DFT results

At the PET-OMat-S (machine-learned potential) level, MgMnIn4S8 (R3m) shows a volume per atom of 22.9 A^3/atom.